DFT results

Formula & Symmetry & Case & Theory & Result \\
\hline
Mg2PCl & R3m & +2.4% biaxial strain in the (0001) plane & PBE & mean atomic volume 27 Å3/atom \\
zinc aluminate spinel & - & under uniaxial strain of +0.75% in the [111] direction & HSE06@PBE & calculated smallest direct gap 5.851 eV \\